DFT results

FeCo2, (0001) slab, approximately 12 Å thick, {111} in cubic notation, with palladium replacing the outermost cobalt by DFT-PBE (remark: doubtful) => net magnetic moment μ 1.56 Bohr magnetons per atom
L10 NiFe by DFT (LDA) => net magnetic moment μ 1.52 Bohr magnetons per atom; vs experimental value: Fe0.5Ni0.5 (alloy, Fm-3m): saturation moment per atom 1.56 μB (single crystal, 300 K, disordered, volume magnetization)
CuRu3 (Pm-3m, cubic) by vdW-DF-cx => net magnetic moment μ 0.33 Bohr magnetons per atom
HfVO4(001) (P2_1/c, monoclinic), thickness t = 5.1 Å by DFT-PBEsol => net magnetic moment μ 0.17 Bohr magnetons per atom
rutile VO2(001) (P4_2/mnm, tetragonal), thickness t = 7.1 Å by DFT (LDA) => net magnetic moment μ 0.16 Bohr magnetons per atom
WHf2TiO8 (C222, orthorhombic) by DFT-r2SCAN => net magnetic moment μ 0.16 Bohr magnetons per atom
NiPS3 (C2/m), sheet, 1 layer by DFT-r2SCAN (remark: not the ground state) => net magnetic moment μ 0.40 Bohr magnetons per atom
MnTe2, (001) film, about 8 Å thick, with Ti for the outermost Mn by DFT-PBE => net magnetic moment μ 0.33 Bohr magnetons per atom
CoFe(100) (C2/m, monoclinic), thickness t = 8.5 Å by DFT-PBE => net magnetic moment μ 2.29 Bohr magnetons per atom
EuSrO2(110) (P4/mmm, tetragonal), thickness t = 7.7 Å by DFT-r2SCAN => net magnetic moment μ 1.75 Bohr magnetons per atom
TiVO4 (Cmmm), (100) surface, 12.8 Å film by DFT-HSE06 => net magnetic moment μ 0.17 Bohr magnetons per atom
Mo2VS4Se2 (Cm, monoclinic), two-dimensional structure, 2-layer by PBE+D3(BJ) => net magnetic moment μ 0.05 Bohr magnetons per atom
FeBiI(100) (Pmn2_1, orthorhombic), thickness t = 3.7 Å by DFT-PBEsol => net magnetic moment μ 0.69 Bohr magnetons per atom
MgCuO3(0001) (R-3, rhombohedral), thickness t = 18.2 Å by DFT-PBE => net magnetic moment μ 0.20 Bohr magnetons per atom
CoNiCu (P3m1, trigonal) by DFT-r2SCAN => net magnetic moment μ 0.83 Bohr magnetons per atom
Mn2Fe3 (C2/m), (001) surface, 8.8 Å film by DFT-PBEsol => net magnetic moment μ 2.05 Bohr magnetons per atom